Calculated properties

| formula | symmetry | system | functional | remark | result |
|---|---|---|---|---|---|
| monoclinic HfO₂ (hafnium oxide) | P2₁/c, no. 14 | nickel hopping between interstitial positions, monoclinic, 2+ charge state | DFT-r2SCAN | At the highest saddle the closed shell isn't the lowest electronic state; If the spin changes on the way, to 2 unpaired electrons, the barrier in r2SCAN could be as low as 3.27 eV; If the spin changes on the way, to 2 unpaired electrons, the barrier in HSE06 could be as low as 3.10 eV | migration barrier (within the (1 0 0) plane) 3.84 eV; upper bound on the migration barrier (in all three dimensions) 4.18 eV |
| GaP | - | Sn migration by the interstitial mechanism, zinc-blende, charge +2 | DFT-HSE06 | - | migration barrier (in all three dimensions) 1.35 eV |
| SiC (silicon carbide) | - | vanadium hopping between interstitial positions, 3C, 2+ charge state, unpaired electrons: 3 | RPA+ on r²SCAN's orbitals | If the spin changes on the way, to 1 unpaired electrons, the barrier in r2SCAN could be as low as 2.49 eV; If the spin changes on the way, to 1 unpaired electrons, the barrier in HSE06 could be as low as 2.58 eV; this method missed its lab check | migration barrier (in all three dimensions) 2.98 eV |
| rhombohedral Al₂O₃ (alumina) | R3̄c, no. 167 | V_O-mediated S_O diffusion, corundum, neutral charge state | DFT-HSE06 | At the highest saddle the closed shell isn't the lowest electronic state | migration barrier (within the (0 0 1) plane) 4.98 eV; top of the highest hop in which the guest moves 4.79 eV |